Calculated properties

The fluorine interstitial complexed with a sulfur-on-carbon substitution in 4H-carborundum (4H, q = +1, Cs symmetry) was studied in r2SCAN (remark: further local modes may be missing), where its interatomic distance d_F–Si from the defect F, averaged over 3 adjacent Si atoms equals 1.924 Å and its total magnetic moment (spin contribution) equals 0 Bohr magnetons.